With DFT-PBEsol, we obtain for TaWMoRh (P4mm) a bulk modulus of 272 GPa. Calculations on Ge2Pb7C (R3m) with vdW-DF3-opt2 yield a calculated E_g of 0.00 eV. Calculations on Ge2SnTe4 (C2/m) with DFT-r2SCAN yield an average DOS within approximately ±0.4 eV of the Fermi level of 0.374 states/eV per atom. Calculations on L12 NbZn3 with DFT-HSE06 yield a calculated E_g of 0.00 eV. Calculations on KAgH3 (I4/mmm) with DFT-r2SCAN yield a calculated E_g of 0.37 eV. Calculations on MgZn2S3 (P3m1) (under biaxial strain of +0.5% in the (0001) plane) with DFT-HSE06 yield a calculated E_g of 3.40 eV. With DFT-PBEsol, we obtain for ordered Sn1.25Si0.75Pb (P3m1) (remark: without LO-TO splitting) a highest-frequency Γ mode without LO–TO splitting of 308 cm⁻¹. With DFT-PBEsol, we obtain for Mg2NiZn3 (R-3m) a bulk modulus of 93 GPa. With SevenNet-l3i5 (machine-learned potential), we obtain for ScAgCuSn (F-43m) a formation enthalpy of -0.28 eV per atom. Calculations on MgHg4Se4Te (I-4m2) (+3.6% biaxial strain in the (001) plane) with HISS+SOC yield a calculated E_g (direct) of 0.443 eV, an energy relative to the unstrained structure of 11.09 meV/atom and a mean in-plane normal stress in the tension-positive convention of 1.698 GPa. Calculations on CaOF (C2/m) with DFT (LDA) (remark: doubtful: it includes the strain energy of another functional's geometry) yield a formation enthalpy of -3.25 eV per atom. Calculations on Ni2GeO4 (Fd-3m) (+2% biaxial strain in the (001) plane) with DFT-r2SCAN yield a maximum local spin moment of 1.678 μB, an energy relative to the unstrained structure of 7.587 meV/atom and a mean in-plane normal stress in the tension-positive convention of 5.955 GPa. In experiments on unstrained Ni2GeO4 (cubic, Fd-3m), the ordered moment is 2.2 μB (for Ni, 4.2 K).